HSE06-D3(BJ)//r²SCAN+rVV10 with a CCSD(T) cluster correction predicts that the etch step (*O)3Si(CH3) + HF(g) + HF(g) → (*O)2SiF(CH3) + *OH + HF(g) (HF breaking the Si-O back bond, with a second HF as the proton's relay) on amorphous SiO2 with a surface Si-CH3 density of 4.1 nm⁻² (at the Si that starts bonded to O at 1.61, O at 1.64, O at 1.66 and C at 1.84 Å, whose 1.66 Å bond breaks, 1.45 nm² cell) (remark: not checked against measurements; one patch of a glass that a learned potential made; one site of one small amorphous model) has an E_coads (both molecules before reaction, negative when bound) of -0.80 eV.

rev-vdW-DF2//r²SCAN+rVV10 gives the etch step (*Si)2(*SiH)SiH + H2O(g) + H2O(g) → (*Si)2SiH(OH) + *SiH2 + H2O(g) (H2O breaking the Si-Si dimer bond, with a second H2O as the proton's relay) on mono-H-terminated Si(100)-(2×1) (one H bonded to each dimer atom) (1.18 nm² cell) (remark: not checked against measurements) an E_coads of both molecules before reaction (negative if bound) of -0.50 eV, an energy of the separated products relative to the separated reactants of -0.71 eV, a most favorable ΔEr among the sites examined, with reactants and products both at infinite separation of -0.77 eV, an energy of reaction from the isolated reactants to the adsorbed products, without desorption of -0.98 eV and a product desorption energy of 0.28 eV.